First-principles data

When Sn2SeSO10 (space group C2) is calculated with DFT (r2SCAN), the cell volume per atom is 13.8 A^3/atom.